ordered Mg$_{0.25}$Cd$_{0.75}$Se$_{0.25}$Te$_{0.75}$ in Pm | DFT (r2SCAN) | hole eff. mass (directional harmonic avg.) 0.273 m₀ | Voigt–Reuss–Hill shear modulus 14.33 GPa | aggregate Young's modulus Y (VRH) 38.60 GPa | alloy formation enthalpy from the Amm2 parent compounds Cd$_4$SeTe$_3$ and Mg$_4$SeTe$_3$ 0.938 meV per atom | Poisson's ratio (Voigt–Reuss–Hill average) 0.347 | aggregate compressional wave velocity V$_P$ 3.445 km/s
Mg2SeI2 in P-3m1 | r²SCAN+D3(BJ) | hole eff. mass (directional harmonic avg.) 0.543 m₀
SnBiSbTe4 in P2/m, sheet, 2 layers | r²SCAN+rVV10 | hole eff. mass (directional harmonic avg.) 0.382 m₀
Ba2AuO2I in R-3m | DFT-PBEsol (remark: doubtful) | hole eff. mass (directional harmonic avg.) 3.994 m₀
InGaAlP$_3$ in Cmc2$_1$ | DFT (r2SCAN) | hole eff. mass (directional harmonic avg.) 0.335 m₀
Sc$_2$BiSbTe$_6$ in Pm | r²SCAN+rVV10 | hole eff. mass (directional harmonic avg.) 0.591 m₀
Mg3La3Cu3As2P4 in Cm | vdW-DF2 | hole eff. mass (directional harmonic avg.) 0.414 m₀
Bi$_2$SnO$_5$ in Cmc2$_1$ | AM05 | hole eff. mass (directional harmonic avg.) 2.745 m₀
Fr$_3$YLu$_2$S$_6$ in C2/m | DFT-PBEsol | hole eff. mass (directional harmonic avg.) 0.552 m₀ | Voigt–Reuss–Hill shear modulus 28.77 GPa | aggregate Young's modulus Y (VRH) 71.63 GPa | highest Gamma-point phonon wavenumber of the calculated cell 273.8 cm^-1 | alloy formation enthalpy from the R$\bar{3}$m parent compounds FrLuS$_2$ and FrYS$_2$ 0.707 meV per atom | Poisson's ratio (Voigt–Reuss–Hill average) 0.245
Sc2Bi2Se4TeS in C2/m | r²SCAN+rVV10 | hole eff. mass (directional harmonic avg.) 0.455 m₀ | alloy formation enthalpy from the C2/m parent compounds Bi$_4$Se$_4$TeS and Sc$_4$Se$_4$TeS 28.86 meV per atom
MgZn2S2Se in Imm2 | r²SCAN+D3(BJ)-ATM | hole eff. mass (directional harmonic avg.) 0.513 m₀
SrSnO$_2$ in Pmmn | DFT-PBEsol (remark: doubtful) | hole eff. mass (directional harmonic avg.) 1.610 m₀
ordered In$_{0.25}$Ga$_{0.5}$Al$_{0.25}$As in C2 | DFT-PBEsol | hole eff. mass (directional harmonic avg.) 0.092 m₀ | alloy formation enthalpy from the I$\bar{4}$2m parent compounds In$_3$AlAs$_4$ and Ga$_3$AlAs$_4$ 5.964 meV per atom
Zr$_2$HfSiO$_8$ in I$\bar{4}$ | DFT-PBEsol | hole eff. mass (directional harmonic avg.) 2.041 m₀ | highest Gamma-point phonon wavenumber of the calculated cell 833.4 cm^-1 | alloy formation enthalpy from the I41/a parent compounds ZrHfO$_4$ and ZrSiO$_4$ -0.894 meV per atom | Voigt–Reuss–Hill shear modulus 36.70 GPa | aggregate Young's modulus Y (VRH) 104.5 GPa | Poisson's ratio (Voigt–Reuss–Hill average) 0.424
MgCd2HgTe4 in I-4 | DFT-PBEsol | hole eff. mass (directional harmonic avg.) 0.164 m₀ | Voigt–Reuss–Hill shear modulus 13.28 GPa | aggregate Young's modulus Y (VRH) 35.87 GPa | stiffness matrix element C11 50.84 GPa | stiffness matrix element C12 34.94 GPa | stiffness matrix element C13 34.74 GPa
Mg$_4$SeO$_3$ in Pm$\bar{3}$m | DFT (r2SCAN) | hole eff. mass (directional harmonic avg.) 0.686 m₀ | median energy of optical excitations 8.988 eV
K$_2$AuI$_3$Br$_2$ in P$\bar{1}$ | mBEEF (remark: doubtful) | hole eff. mass (directional harmonic avg.) 0.156 m₀
PbGe$_2$Br$_6$ in C2/m, nanosheet, thickness 1 layer | DFT (r2SCAN) | hole eff. mass (directional harmonic avg.) 1.379 m₀
NaHF$_2$ in Pnnm | DFT-PBEsol (remark: doubtful) | hole eff. mass (directional harmonic avg.) 7.816 m₀
Na$_3$Sr$_3$Sb$_2$Bi in P$\bar{6}$2m | DFT (r2SCAN) | hole eff. mass (directional harmonic avg.) 0.306 m₀
RbAlSbH in R3m | DFT-PBEsol (remark: doubtful) | hole eff. mass (directional harmonic avg.) 0.271 m₀
ordered Sb$_2$SSe$_{0.5}$Te$_{1.5}$ in Cm | rVV10 | hole eff. mass (directional harmonic avg.) 0.210 m₀
Sn$_2$PtS$_4$Se$_2$ in Cm | rev-vdW-DF2 | hole eff. mass (directional harmonic avg.) 0.512 m₀
AuRhGeSe$_4$ in Imma | DFT (r2SCAN) (remark: doubtful: the gap is so narrow that the bands may be inverted) | hole eff. mass (directional harmonic avg.) 0.509 m₀